crystal & space group & system & theory & remark & result \\
\hline
interstitial H in amorphous In-Ga-Mg-O with an In:Ga:Mg atomic ratio of 1:1:1 & - & S3 (154-atom structural model) & DD-PBE0 + transition-state theory with r²SCAN prefactors & a learned potential made the glass; the activation energy is too high, to judge by measurements on In-Ga-Zn oxides & effective activation energy of defect diffusion, charge state +1, 100 to 400 °C 1.49 eV; base-10 logarithm of the diffusivity prefactor D_0 in cm²/s in the +1 charge state, 100–400 °C -1.0 \\
Ti diffusion along the Σ5 (001) twist grain boundary in fcc Rh & - & - & PBEsol & the same calculation in r2SCAN missed its lab check & Ti_Rh–V_Rh pair migration barrier along [310] 0.73 eV; Ti_Rh–V_Rh pair migration barrier along [-130] 0.74 eV \\
polar orthorhombic (Pca21) ZrO2 with Sn on 6.25% of the cation sites & - & (001) film at 0% biaxial strain, one quasi-random Zr30Sn2O64 cell, uniform polarization reversal with oxygen crossing the cation planes, through Pbcm & HSE06 on r²SCAN+rVV10 geometries & - & calculated E_gap (at the transition state) 5.35 eV \\
unpassivated (10-10) face of wurtzite ZnO & - & ordered monolayer of the carboxylic acid C13H23F3O2 (R-COOH → RCOO* + H*, R = 12,12,12-trifluorododecyl, H* on a surface anion), 3.98 molecules per square nanometre, with 2 in the computational cell & r²SCAN+rVV10 on rev-vdW-DF2 geometries & this kind of calculation missed its lab check; such changes were mostly too negative & ΔWF upon coating (vacuum-level offset, band bending not included) 0.70 eV \\
interstitial Pt solute atom in hydrogen-containing amorphous silicon nitride (SiN:H, 20% H) & - & defect charge +2, E_F at mid-gap, mean over cells (lowest-energy site in each) & DD-PBE0 on r²SCAN geometries & not checked against measurements; the glass is a bond-switching model; the glass settled further in some cells; charge or spin leaves the guest in some cells; this method may prefer other sites & solution energy with a gas-phase Pt atom as reference -1.63 eV \\
hydroxylated α-cristobalite SiO2(101) (4.9 OH/nm², single silanols) & - & etch step (*O)3Si(SH) + H2O(g) → (*O)2Si(OH)(SH) + *OH (H2O breaking the Si-O back bond), A_cell = 1.63 nm² & rev-vdW-DF2//r²SCAN+rVV10 & r2SCAN+rVV10 missed its lab check on barriers & barrier height ΔE‡ above the adsorbed pre-reaction complex 1.87 eV \\
wurtzite GaN & P63mc & Fe on Ga's site next to interstitial Be, charge +2, spin 5/2, about Cs symmetry, nucleus: N with 1 Fe at 1.95 Å and 3 Ga at 1.95 to 1.96 Å, 1.95 Å from the atom with the most spin, mean of 2 alike & DD-PBE0 on HSE06 geometries & - & isotropic ¹⁴N hfcc 4.73 MHz; nitrogen-14 anisotropic hyperfine parameter (A∥ − a)/2 1.06 MHz; C_Q(¹⁴N) -0.56 MHz; N↑ − N↓ in the atom's Voronoi cell 0.192 electrons \\
one cesium atom on an unsupported 1H-WSe2 monolayer with two neighbouring selenium vacancies on the upper side & - & - & HSE06+rVV10 on r²SCAN+rVV10 geometries & the same calculation in r2SCAN+rVV10 missed its lab check & binding energy at the most stable site, relative to the free atom (positive = bound) 2.77 eV; transition-state energy for penetration relative to the free atom 6.83 eV; ΔE_min (ref. adatom on pristine sheet) -1.35 eV; energy relative to an adatom on the pristine sheet at the transition state for passing through 8.24 eV \\
crystalline BP (F-43m) containing 3.12 Ge_P impurities per hundred P sites (1.3×10²¹ cm⁻³) & - & periodically repeated neutral dopants, lattice constants fixed at the undoped r2SCAN values, no SOC & HSE06 on r²SCAN geometries & not checked against measurements & rms hole–defect scattering matrix element of the dopant multiplied by supercell volume Ω, for q = 0.69 Å⁻¹ at 0.43 eV from the valence band maximum 79 eV Å³ \\
Si2N2O & Cmc21 & C on N's site next to P on Si's site, charge +1, spin 1/2, about C1 symmetry, nucleus: N with 3 Si at 1.71 to 1.74 Å, 2.84 Å from the atom with the most spin & PBEsol on HSE06 geometries & - & isotropic ¹⁴N hfcc 5.18 MHz; nitrogen-14 anisotropic hyperfine parameter (A∥ − a)/2 2.26 MHz; C_Q(¹⁴N) -1.92 MHz; N↑ − N↓ in the atom's Voronoi cell 0.043 electrons \\
gaseous InMe3(CO) & - & name: carbonyltrimethylindium & binary-encounter-Bethe (BEB) theory on G0W0 levels//ωB97X-D3(BJ) & not checked against measurements & electron energy at the peak of the ionisation cross section 75 eV \\
MoS2 & - & Mo primary knock-on atom (PKA), 2H stacking, 6 S nearest neighbours, 0 K, 150-atom cell with r2SCAN+rVV10 lattice parameters, initial velocity roughly 3° from [10-10], at 65° to a bond, line of flight passing 1.4 Å from the Mo atom 2.8 Å ahead, individual trajectory for a 51.4 eV recoil & HSE06 on r²SCAN geometries & not checked against measurements & max. PE over trajectory frames (perfect lattice taken as zero) 42.94 eV \\
TiSi & Pnma, No. 62 & beryllium diffusion via vacancies, substituting for Si, with an Si vacancy partner, cell setting b < c < a & RPBE on r²SCAN geometries & not checked against measurements; activation energies built on it missed their lab check & migration barrier E_m (∥ [010]) 2.56 eV; upper bound on the 3D migration barrier 3.13 eV; E_saddle,max (solute hops) − E_min (solute–vacancy pair) 1.39 eV \\
Pca2_1 Hf0.5Zr0.5O2 (100) slab in vacuum (6 cation layers) & - & polar along c, Hf and Zr ordered in alternate layers, after adsorption of 2 H2O on each face of the 26 Å² cell & one-shot HSE06 on r²SCAN+rVV10 orbitals and geometries & not checked against measurements; sensitive to the arrangement of H; the k-mesh can miss a band edge & electron affinity of the negative polar surface 1.48 eV \\
amorphous ternary oxide containing indium and zinc in a mole ratio of 5 to 1 & - & O atom (bonded to 2 In and 2 Zn; 3.31 Å from the defect) at an O vacancy holding one H (charge -1; as H on metal; the missing O was bonded to 4 In; nearest metals In at 1.9 Å, In at 2.0 Å, In at 2.3 Å, In at 2.9 Å and Zn at 3.7 Å) & r2SCAN & such values missed their lab check; a learned potential made the glass; it may ionize in a larger cell; metals trap two of the electrons, and in HSE06 such forms are almost never as stable as charge +1 & ¹⁷O QCC (C_Q) -3.16 MHz; EFG asymmetry parameter η 0.76 \\
HfSiO4 & I4_1/amd, No. 141 & silicon-on-hafnium antisite adjacent to yttrium substituting for hafnium, charge 0, spin 1/2, about Cs symmetry, nucleus: Si with 4 O at 1.59 to 1.70 Å, 1.7 Å from the atom with the most spin & r²SCAN on HSE06 geometries & a lower, rearranged state exists & N↑ − N↓ in the atom's Voronoi cell -0.011 electrons \\
zincblende ZnSe & - & aluminum substituting for zinc adjacent to indium substituting for zinc, charge 0, atom: Se with 2 Zn at 2.42 Å, 1 Al at 2.45 Å and 1 In at 2.83 Å, 2.4 Å from the defect & r2SCAN & - & ground-state Bader charge of Se -1.07 e; Δq_Bader(Se) relative to the pristine bulk -0.27 e \\
dissociation of [Mg(H3SiO4)(H2O)5]⁺ into [Mg(H3SiO4)(OH)(H2O)4] and H⁺ in aqueous solution & - & ligand, in any protonation state: silicate & PBE0-D3(BJ)/SMD//B3LYP-D4 with 12 explicit outer waters & the same calculation in ωB97M-V/SMD missed its lab check; the method's mean absolute error on like measurements is 2.2 log units & pKa (25 °C) 8.2 \\
amorphous ternary oxide containing gallium and zinc in a mole ratio of 1 to 2 & - & O atom (bonded to 1 Ga and 2 Zn; 1.89 Å from the defect) at interstitial H (charge +1; as a hydroxyl; nearest metals Ga at 2.5 Å, Zn at 2.5 Å, Zn at 2.8 Å, Ga at 3.0 Å and Zn at 3.3 Å) & LAK on r²SCAN geometries & such values missed their lab check; a learned potential made the glass; includes a lasting rearrangement of the glass & ¹⁷O QCC (C_Q) 3.62 MHz \\
NbAs & I4_1md, No. 109 & self-supporting film (orientation (100), thickness 0.69 nm), thickness: 4 atomic layers, adsorbate: O (ordered, top side only), coverage: 2.4 atoms/nm² & r2SCAN & not checked against measurements & E_ads per O atom (vs. ½ O2, negative = exothermic, ZPE excluded) -5.40 eV \\
ferroelectric orthorhombic HfO2 (space group Pca21) with 1.56% of the anion sites occupied by N and 1.56% by H & - & 0 GPa, relaxed Hf32O62NH supercell, single domain, 1-axis on the long axis, 3-axis on the polarization vector as defined from cubic fluorite & r2SCAN & not checked against measurements & piezoelectric strain coefficient d33 -1.1 pm/V; piezoelectric strain coefficient d31 -3.4 pm/V; piezoelectric strain coefficient d32 -1.9 pm/V; piezoelectric strain coefficient d15 -3.0 pm/V; piezoelectric strain coefficient d24 6.3 pm/V; thin-film piezoelectric coefficient d33,f along c, substrate-clamped -2.61 pm/V \\
bare GaAs(110) surface & - & reaction H2O(g) → OH* + H* (dissociative adsorption; OH goes to the Ga atom and H to the As atom) at two bonded surface atoms (bare Ga and bare As), in-plane supercell area 1.35 nm² & transition-state theory on HSE06-D3(BJ)//r²SCAN+rVV10 & r2SCAN+rVV10 missed its lab check on barriers & lg(r/s⁻¹) per free surface site, gas → TS, 1 Torr, 400 °C -2.2; lg(r/s⁻¹) per free surface site, gas → TS, 1 Torr, 550 °C -1.3; lg(r/s⁻¹) per free surface site, gas → TS, 1 Torr, 700 °C -0.6; log10 k (s⁻¹) for barrier crossing from the adsorbed state, 400 °C 2.0; log10 k (s⁻¹) for barrier crossing from the adsorbed state, 550 °C 4.0; log10 k (s⁻¹) for barrier crossing from the adsorbed state, 700 °C 5.4 \\
amorphous In-Ga-Zn oxide (In:Ga:Zn = 2:1:3) & - & O atom (bonded to 2 In, 1 Ga and 1 Zn at 1.87 to 2.20 Å), defect-free, quenched sample 4 & HSE06 on r²SCAN geometries & such values missed their lab check; a learned potential made the glass & ¹⁷O QCC (C_Q) 2.72 MHz \\
cubic Y2O3 & Ia-3 & Cl on O's site, net spin 0 μB at charge +1 and 1 μB at charge 0 & DD-r²SCAN & from an extrapolated curve; such barriers missed their lab check, and real ones can be far lower & classical electron capture barrier at charge +1 from the configuration coordinate diagram 0.00 eV; Marcus barrier for electron capture in charge state +1 0.00 eV \\